Computed values

DFT-HSE06 predicts that a carbon atom occupying an oxygen lattice site paired with a magnesium atom occupying a zirconium lattice site in baddeleyite (zirconia) (charge +1, spin 1/2, on the O site with 3 Zr at a mean 2.09 Å, about C1 symmetry, nucleus: O with 1 C at 1.40 Å and 2 Zr at 2.12 to 2.17 Å, 1.4 Å from the atom with the most spin) (remark: this charge is never the stable one) has a smallest-magnitude principal value of the ¹⁷O hyperfine tensor of 5.79 MHz, a ¹⁷O HFC principal value Aii (second largest in magnitude) of 8.46 MHz, a largest-magnitude principal value of the ¹⁷O hyperfine tensor of -36.3 MHz and a core-polarization contribution to the ¹⁷O isotropic hyperfine coupling constant of 10.5 MHz.
DFT-HSE06 gives Ba on Hf's site next to Nb on Hf's site in monoclinic HfO2 (space group P21/c) (charge 0, spin 1/2, about C1 symmetry, nucleus: O with 3 Hf at 2.05 to 2.12 Å, 2.66 Å from the atom with the most spin) (remark: this charge is never the stable one) a smallest-magnitude principal value of the ¹⁷O hyperfine tensor of -2.00 MHz, a ¹⁷O HFC principal value Aii (second largest in magnitude) of -2.13 MHz, a largest-magnitude principal value of the ¹⁷O hyperfine tensor of -14.1 MHz and a core-polarization contribution to the ¹⁷O isotropic hyperfine coupling constant of 3.15 MHz.
DFT-HSE06 gives Cl on O's site next to interstitial O in α-Al2O3 (space group R-3c) (charge 0, spin 1/2, about C1 symmetry, nucleus: O with 4 Al at 1.82 to 2.02 Å, 3.95 Å from the atom with the most spin) (remark: this charge is never the stable one) a smallest-magnitude principal value of the ¹⁷O hyperfine tensor of -20.7 MHz, a ¹⁷O HFC principal value Aii (second largest in magnitude) of -20.7 MHz, a largest-magnitude principal value of the ¹⁷O hyperfine tensor of -39.6 MHz and a core-polarization contribution to the ¹⁷O isotropic hyperfine coupling constant of 4.62 MHz.
DFT-HSE06 gives a silicon atom occupying a germanium lattice site paired with a germanium vacancy defect in tetragonal germanium dioxide (charge -2, spin 1, about C1 symmetry, nucleus: O with 1 Si at 1.80 Å and 1 Ge at 1.93 Å, 4.16 Å from the atom with the most spin) a smallest-magnitude principal value of the ¹⁷O hyperfine tensor of 35.3 MHz, a ¹⁷O HFC principal value Aii (second largest in magnitude) of 37.0 MHz, a largest-magnitude principal value of the ¹⁷O hyperfine tensor of -160 MHz and a core-polarization contribution to the ¹⁷O isotropic hyperfine coupling constant of 55.2 MHz.
DFT-HSE06 gives a platinum atom occupying a hafnium lattice site in ordered Hf0.5Zr0.5O2 (space group Pc) (polar orthorhombic phase, Hf and Zr in alternate (001) planes, charge +1, spin 1/2, about C1 symmetry, nucleus: O with 2 Hf at 2.01 to 2.18 Å and 1 Zr at 2.16 Å, 2.76 Å from the atom with the most spin) a smallest-magnitude principal value of the ¹⁷O hyperfine tensor of 0.16 MHz, a ¹⁷O HFC principal value Aii (second largest in magnitude) of 0.20 MHz, a largest-magnitude principal value of the ¹⁷O hyperfine tensor of -8.59 MHz and a core-polarization contribution to the ¹⁷O isotropic hyperfine coupling constant of 2.27 MHz.
DFT-HSE06 predicts that a cobalt atom occupying a lanthanum lattice site in A-type lanthanum oxide (charge +2, spin 3, about Cs symmetry, nucleus: O with 1 Co at 1.79 Å and 3 La at 2.61 to 2.77 Å, 1.79 Å from the atom with the most spin) (remark: a lower, rearranged state exists) has a smallest-magnitude principal value of the ¹⁷O hyperfine tensor of -7.92 MHz, a ¹⁷O HFC principal value Aii (second largest in magnitude) of -13.3 MHz, a largest-magnitude principal value of the ¹⁷O hyperfine tensor of -13.8 MHz and a core-polarization contribution to the ¹⁷O isotropic hyperfine coupling constant of 10.7 MHz.
DFT-HSE06 predicts that Ga on Mg's site next to Ti on Mg's site in MgO (space group Fm-3m) (charge -1, spin 1, about C2v symmetry, nucleus: O with 5 Mg at 2.05 to 2.15 Å and 1 Ga at 2.18 Å, 4.56 Å from the atom with the most spin, mean of 2 alike) has a smallest-magnitude principal value of the ¹⁷O hyperfine tensor of 5.56 MHz, a ¹⁷O HFC principal value Aii (second largest in magnitude) of 5.60 MHz, a largest-magnitude principal value of the ¹⁷O hyperfine tensor of 7.24 MHz and a core-polarization contribution to the ¹⁷O isotropic hyperfine coupling constant of -0.43 MHz.
DFT-HSE06 predicts that a carbon atom occupying an oxygen lattice site paired with copper at an interstitial site in alpha-quartz silica (charge +2, spin 1/2, about C1 symmetry, nucleus: O with 2 Si at 1.69 to 1.70 Å and 1 Cu at 1.89 Å, 3.24 Å from the atom with the most spin) (remark: may be spin-contaminated) has a smallest-magnitude principal value of the ¹⁷O hyperfine tensor of 11.9 MHz, a ¹⁷O HFC principal value Aii (second largest in magnitude) of 13.1 MHz, a largest-magnitude principal value of the ¹⁷O hyperfine tensor of 27.4 MHz and a core-polarization contribution to the ¹⁷O isotropic hyperfine coupling constant of -3.04 MHz.
DFT-HSE06 gives an aluminum atom occupying a titanium lattice site paired with hydrogen at an interstitial site in tetragonal strontium titanate (charge +1, spin 1/2, about C1 symmetry, nucleus: O with 2 Ti at 1.93 to 2.00 Å and 2 Sr at 2.65 to 2.66 Å, 2.8 Å from the atom with the most spin) (remark: some of the distortion may be the host's own) a smallest-magnitude principal value of the ¹⁷O hyperfine tensor of -1.04 MHz, a ¹⁷O HFC principal value Aii (second largest in magnitude) of -1.08 MHz, a largest-magnitude principal value of the ¹⁷O hyperfine tensor of -19.0 MHz and a core-polarization contribution to the ¹⁷O isotropic hyperfine coupling constant of 5.14 MHz.
DFT-HSE06 predicts that a zirconium atom occupying an yttrium lattice site paired with an yttrium vacancy defect in C-type yttrium oxide (charge -1, spin 1/2, on the Y site with 6 O at a mean 2.28 Å and the Y site with 6 O at a mean 2.28 Å, about C1 symmetry, nucleus: O with 3 Y at 2.28 to 2.40 Å, with the most spin) (remark: this charge is never the stable one) has a smallest-magnitude principal value of the ¹⁷O hyperfine tensor of 84.9 MHz, a ¹⁷O HFC principal value Aii (second largest in magnitude) of 86.0 MHz, a largest-magnitude principal value of the ¹⁷O hyperfine tensor of -293 MHz and a core-polarization contribution to the ¹⁷O isotropic hyperfine coupling constant of 107 MHz.